Simulation summary

According to r2SCAN+rVV10, amorphous Hf38Zr24Ta21Nb17 oxide (remark: a learned potential made the glass) has a harmonic lattice specific heat CV at 100 K of 0.137 J/g·K, a harmonic lattice specific heat CV at 150 K of 0.206 J/g·K, a harmonic lattice specific heat CV at 200 K of 0.261 J/g·K, a harmonic lattice specific heat CV at 250 K of 0.302 J/g·K, a harmonic lattice specific heat CV at 300 K of 0.332 J/g·K and a harmonic lattice specific heat CV at 400 K of 0.372 J/g·K.
At the r2SCAN level, Co₀.₆₉Nb₀.₁₇Si₀.₁₄ amorphous alloy (remark: a learned potential made the glass) shows a harmonic lattice specific heat CV at 100 K of 0.216 J/g·K, a harmonic lattice specific heat CV at 150 K of 0.296 J/g·K, a harmonic lattice specific heat CV at 200 K of 0.338 J/g·K, a harmonic lattice specific heat CV at 250 K of 0.362 J/g·K, a harmonic lattice specific heat CV at 300 K of 0.376 J/g·K and a harmonic lattice specific heat CV at 400 K of 0.391 J/g·K.
At the r2SCAN+rVV10 level, a-As₀.₃₂Se₀.₃₁S₀.₁₉Ge₀.₁₈ (remark: a learned potential made the glass) shows a harmonic lattice specific heat CV at 500 K of 0.359 J/g·K and a harmonic lattice specific heat CV at 600 K of 0.362 J/g·K.
According to r2SCAN+rVV10, a-Sn₀.₃₄Ga₀.₂₈Zn₀.₂₆Si₀.₁₂O₁.₆ (remark: a learned potential made the glass) has a harmonic lattice specific heat CV at 100 K of 0.193 J/g·K, a harmonic lattice specific heat CV at 150 K of 0.284 J/g·K, a harmonic lattice specific heat CV at 200 K of 0.356 J/g·K, a harmonic lattice specific heat CV at 250 K of 0.411 J/g·K, a harmonic lattice specific heat CV at 300 K of 0.452 J/g·K and a harmonic lattice specific heat CV at 400 K of 0.507 J/g·K.
According to r2SCAN+rVV10, amorphous Si77B18H5 at 2.435 g/cm³ (remark: a learned potential made the glass) has a harmonic lattice specific heat CV at 100 K of 0.302 J/g·K, a harmonic lattice specific heat CV at 150 K of 0.478 J/g·K, a harmonic lattice specific heat CV at 200 K of 0.614 J/g·K, a harmonic lattice specific heat CV at 250 K of 0.714 J/g·K, a harmonic lattice specific heat CV at 300 K of 0.785 J/g·K and a harmonic lattice specific heat CV at 400 K of 0.876 J/g·K.
At the r2SCAN+rVV10 level, a-Ti₀.₆₁Hf₀.₃₉Ox (remark: a learned potential made the glass) shows a harmonic lattice specific heat CV at 100 K of 0.159 J/g·K, a harmonic lattice specific heat CV at 150 K of 0.250 J/g·K, a harmonic lattice specific heat CV at 200 K of 0.324 J/g·K, a harmonic lattice specific heat CV at 250 K of 0.380 J/g·K, a harmonic lattice specific heat CV at 300 K of 0.421 J/g·K and a harmonic lattice specific heat CV at 400 K of 0.474 J/g·K.
According to r2SCAN+rVV10, a-La₀.₈₈Ti₀.₁₂Ox (remark: a learned potential made the glass) has a harmonic lattice specific heat CV at 100 K of 0.182 J/g·K, a harmonic lattice specific heat CV at 150 K of 0.253 J/g·K, a harmonic lattice specific heat CV at 200 K of 0.301 J/g·K, a harmonic lattice specific heat CV at 250 K of 0.331 J/g·K, a harmonic lattice specific heat CV at 300 K of 0.352 J/g·K and a harmonic lattice specific heat CV at 400 K of 0.377 J/g·K.
According to r2SCAN+rVV10, a-BCH (atomic ratio B:C:H = 42:48:10, 1.727 g/cm3) (remark: a learned potential made the glass) has a harmonic lattice specific heat CV at 500 K of 1.60 J/g·K and a harmonic lattice specific heat CV at 600 K of 1.77 J/g·K.
At the r2SCAN+rVV10 level, a-C-Si-N (26 at.% Si and 13 at.% N, balance C, 2.732 g/cm3) (remark: a learned potential made the glass) shows a harmonic lattice specific heat CV at 100 K of 0.153 J/g·K, a harmonic lattice specific heat CV at 150 K of 0.309 J/g·K, a harmonic lattice specific heat CV at 200 K of 0.465 J/g·K, a harmonic lattice specific heat CV at 250 K of 0.607 J/g·K, a harmonic lattice specific heat CV at 300 K of 0.733 J/g·K and a harmonic lattice specific heat CV at 400 K of 0.933 J/g·K.
At the r2SCAN+rVV10 level, a-Pb₀.₂₆Al₀.₁₇Bi₀.₁₂Te₀.₄₅O₁.₅₉ (remark: a learned potential made the glass) shows a harmonic lattice specific heat CV at 500 K of 0.352 J/g·K and a harmonic lattice specific heat CV at 600 K of 0.362 J/g·K.
At the r2SCAN level, amorphous Ta50Ir50 (remark: a learned potential made the glass; some cells are partly ordered) shows a harmonic lattice specific heat CV at 500 K of 0.132 J/g·K and a harmonic lattice specific heat CV at 600 K of 0.133 J/g·K.
At the r2SCAN+rVV10 level, amorphous Zn56Hf24Zr11In9 oxide (remark: a learned potential made the glass) shows a harmonic lattice specific heat CV at 100 K of 0.178 J/g·K, a harmonic lattice specific heat CV at 150 K of 0.255 J/g·K, a harmonic lattice specific heat CV at 200 K of 0.314 J/g·K, a harmonic lattice specific heat CV at 250 K of 0.356 J/g·K, a harmonic lattice specific heat CV at 300 K of 0.386 J/g·K and a harmonic lattice specific heat CV at 400 K of 0.424 J/g·K.
According to r2SCAN+rVV10, a-InSnZnOx (In:Sn:Zn = 69:21:10) (remark: a learned potential made the glass) has a harmonic lattice specific heat CV at 500 K of 0.427 J/g·K and a harmonic lattice specific heat CV at 600 K of 0.439 J/g·K.
At the r2SCAN level, amorphous Fe65P18Zr12Co5 (remark: a learned potential made the glass) shows a harmonic lattice specific heat CV at 500 K of 0.430 J/g·K and a harmonic lattice specific heat CV at 600 K of 0.434 J/g·K.
According to r2SCAN+rVV10, a-S₀.₇₁Se₀.₂₄Ge₀.₀₅ (remark: a learned potential made the glass) has a harmonic lattice specific heat CV at 100 K of 0.309 J/g·K, a harmonic lattice specific heat CV at 150 K of 0.389 J/g·K, a harmonic lattice specific heat CV at 200 K of 0.439 J/g·K, a harmonic lattice specific heat CV at 250 K of 0.471 J/g·K, a harmonic lattice specific heat CV at 300 K of 0.492 J/g·K and a harmonic lattice specific heat CV at 400 K of 0.515 J/g·K.
At the r2SCAN+rVV10 level, a-N-Si (48 at.% Si, balance N, 2.982 g/cm3) (remark: a learned potential made the glass) shows a harmonic lattice specific heat CV at 500 K of 0.947 J/g·K and a harmonic lattice specific heat CV at 600 K of 1.01 J/g·K.
At the r2SCAN+rVV10 level, amorphous zirconium hafnium oxide (Zr₀.₅₄Hf₀.₄₆O₂) (remark: a learned potential made the glass) shows a harmonic lattice specific heat CV at 500 K of 0.410 J/g·K and a harmonic lattice specific heat CV at 600 K of 0.423 J/g·K.
At the r2SCAN+rVV10 level, a-Al₀.₆₅Si₀.₃₅O₁.₆₈ (remark: a learned potential made the glass) shows a harmonic lattice specific heat CV at 500 K of 0.998 J/g·K and a harmonic lattice specific heat CV at 600 K of 1.06 J/g·K.
At the r2SCAN+rVV10 level, a-SiC:H (88 at.% Si, 7 at.% C and 5 at.% H, mass density 2.243 g cm⁻³) (remark: a learned potential made the glass) shows a harmonic lattice specific heat CV at 500 K of 0.867 J/g·K and a harmonic lattice specific heat CV at 600 K of 0.893 J/g·K.
At the r2SCAN+rVV10 level, amorphous Si46N33H21 at 2.543 g/cm³ (remark: a learned potential made the glass) shows a harmonic lattice specific heat CV at 100 K of 0.216 J/g·K, a harmonic lattice specific heat CV at 150 K of 0.381 J/g·K, a harmonic lattice specific heat CV at 200 K of 0.531 J/g·K, a harmonic lattice specific heat CV at 250 K of 0.662 J/g·K, a harmonic lattice specific heat CV at 300 K of 0.771 J/g·K and a harmonic lattice specific heat CV at 400 K of 0.934 J/g·K.
At the r2SCAN+rVV10 level, a-In₀.₆₇Ga₀.₁₇Al₀.₁₆Ox (remark: a learned potential made the glass) shows a harmonic lattice specific heat CV at 500 K of 0.477 J/g·K and a harmonic lattice specific heat CV at 600 K of 0.492 J/g·K.
At the r2SCAN+rVV10 level, a-Ge₀.₄₇Se₀.₂₉Te₀.₁₅Sb₀.₀₉ (remark: a learned potential made the glass) shows a harmonic lattice specific heat CV at 100 K of 0.207 J/g·K, a harmonic lattice specific heat CV at 150 K of 0.244 J/g·K, a harmonic lattice specific heat CV at 200 K of 0.260 J/g·K, a harmonic lattice specific heat CV at 250 K of 0.269 J/g·K, a harmonic lattice specific heat CV at 300 K of 0.274 J/g·K and a harmonic lattice specific heat CV at 400 K of 0.279 J/g·K.
According to r2SCAN+rVV10, amorphous Si50La25Zr25 oxide (remark: a learned potential made the glass) has a harmonic lattice specific heat CV at 500 K of 0.597 J/g·K and a harmonic lattice specific heat CV at 600 K of 0.625 J/g·K.
At the r2SCAN+rVV10 level, a-Hf₀.₄₂Si₀.₃₄Al₀.₂₄O₁.₈₈ (remark: a learned potential made the glass) shows a harmonic lattice specific heat CV at 100 K of 0.150 J/g·K, a harmonic lattice specific heat CV at 150 K of 0.233 J/g·K, a harmonic lattice specific heat CV at 200 K of 0.301 J/g·K, a harmonic lattice specific heat CV at 250 K of 0.356 J/g·K, a harmonic lattice specific heat CV at 300 K of 0.399 J/g·K and a harmonic lattice specific heat CV at 400 K of 0.460 J/g·K.
According to r2SCAN+rVV10, a-Te₀.₅Ge₀.₃₂Se₀.₁₃S₀.₀₅ (remark: a learned potential made the glass) has a harmonic lattice specific heat CV at 500 K of 0.248 J/g·K and a harmonic lattice specific heat CV at 600 K of 0.249 J/g·K.
At the r2SCAN+rVV10 level, a-SiNH (atomic ratio Si:N:H = 52:34:14, 2.393 g/cm3) (remark: a learned potential made the glass) shows a harmonic lattice specific heat CV at 500 K of 0.993 J/g·K and a harmonic lattice specific heat CV at 600 K of 1.06 J/g·K.
At the r2SCAN+rVV10 level, amorphous C79B12H9 at 2.801 g/cm³ (remark: a learned potential made the glass; the glass is under strong stress) shows a harmonic lattice specific heat CV at 500 K of 1.34 J/g·K and a harmonic lattice specific heat CV at 600 K of 1.53 J/g·K.
According to r2SCAN+rVV10, a-Al₀.₃₂P₀.₂₃Si₀.₂₃B₀.₂₂O₁.₈₄ (remark: a learned potential made the glass) has a harmonic lattice specific heat CV at 100 K of 0.275 J/g·K, a harmonic lattice specific heat CV at 150 K of 0.430 J/g·K, a harmonic lattice specific heat CV at 200 K of 0.562 J/g·K, a harmonic lattice specific heat CV at 250 K of 0.674 J/g·K, a harmonic lattice specific heat CV at 300 K of 0.768 J/g·K and a harmonic lattice specific heat CV at 400 K of 0.913 J/g·K.
At the r2SCAN+rVV10 level, amorphous B47Al33Si20 oxide (remark: a learned potential made the glass) shows a harmonic lattice specific heat CV at 100 K of 0.290 J/g·K, a harmonic lattice specific heat CV at 150 K of 0.451 J/g·K, a harmonic lattice specific heat CV at 200 K of 0.592 J/g·K, a harmonic lattice specific heat CV at 250 K of 0.713 J/g·K, a harmonic lattice specific heat CV at 300 K of 0.816 J/g·K and a harmonic lattice specific heat CV at 400 K of 0.976 J/g·K.
At the r2SCAN+rVV10 level, a-In₀.₅₂Si₀.₂₈W₀.₂O₁.₉₄ (remark: a learned potential made the glass) shows a harmonic lattice specific heat CV at 100 K of 0.173 J/g·K, a harmonic lattice specific heat CV at 150 K of 0.248 J/g·K, a harmonic lattice specific heat CV at 200 K of 0.306 J/g·K, a harmonic lattice specific heat CV at 250 K of 0.351 J/g·K, a harmonic lattice specific heat CV at 300 K of 0.386 J/g·K and a harmonic lattice specific heat CV at 400 K of 0.435 J/g·K.
At the r2SCAN+rVV10 level, amorphous Ge50Sb20S30 (remark: a learned potential made the glass) shows a harmonic lattice specific heat CV at 100 K of 0.223 J/g·K, a harmonic lattice specific heat CV at 150 K of 0.277 J/g·K, a harmonic lattice specific heat CV at 200 K of 0.305 J/g·K, a harmonic lattice specific heat CV at 250 K of 0.321 J/g·K, a harmonic lattice specific heat CV at 300 K of 0.331 J/g·K and a harmonic lattice specific heat CV at 400 K of 0.341 J/g·K.
At the r2SCAN+rVV10 level, amorphous Si53Y30La17 oxide (remark: a learned potential made the glass) shows a harmonic lattice specific heat CV at 100 K of 0.211 J/g·K, a harmonic lattice specific heat CV at 150 K of 0.313 J/g·K, a harmonic lattice specific heat CV at 200 K of 0.393 J/g·K, a harmonic lattice specific heat CV at 250 K of 0.455 J/g·K, a harmonic lattice specific heat CV at 300 K of 0.505 J/g·K and a harmonic lattice specific heat CV at 400 K of 0.575 J/g·K.